First-principles data

DFT (r2SCAN) gives LuMgRhSn in #216 an atomic volume of 18.7 Å³ per atom.